Calculations on a rhombohedral Mn-Fe compound MnFe₈(12-32) slab (R-3) with DFT (r2SCAN) yield a work function of 3.76 eV.